Bi2Sb2Se3Te3 in P1, point defect Va_{Se} (q = 0) (next to 2 Bi and 4 Sb), 30 atoms per supercell, pure elements as reference by PBE+D3(BJ) => E_f 1.94 eV
BaCuGaP2 in I-4m2, point defect Ga_{Cu} (q = 0), 25-atom host supercell by PBEsol => average outward breathing displacement of the defect's nearest neighbours -0.030 Å, maximum host-atom displacement 0.149 Å
Ti2VC3 in Immm, (001) surface plane, 18.0 Å thick film by PBEsol => electron work function 3.62 eV
AuAg3, (111) slab, ≈10-Å-thick layer by PBE => electron work function 4.57 eV
KMnFeAs2 in Cmme by PBEsol => density of electronic states g(E) within roughly 0.2 eV on either side of the Fermi level 0.645 states/eV per atom, spin polarisation in the vicinity of the Fermi level -44.20 %, max. atomic spin moment m_s 1.780 μ_B
Sn2S3Te in Imm2, (110) surface plane, 5.4 Å thick film by PBEsol (remark: doubtful: it includes the strain energy of another functional's geometry) => surface energy σ 0.37 J/m²
SnGe in P3m1, point defect Va_{Sn} (q = 0) (site 1 of 3), 24-atom host supercell by LDA => density of electronic states g(E) within roughly 0.4 eV on either side of the Fermi level 0.215 states/eV per atom
TaRu2Al in P4/mmm, (110) surface, 8.7 Å film by PBEsol => electron work function 4.75 eV